formula, system, theory, remark, "stable defect charge at E_F − E_V = 0, with E_V that of Si [e]", thermodynamically stable charge state for E_F at the Si CBM [e]
Si dangling bond (backed by three Si) near the interface of SiO2 on Si(001) under 1.5% biaxial compression, "0.9 Å deep in Si, measured from interface 2", HISS, one site in one model; shallow levels aren't counted, 0.00, -1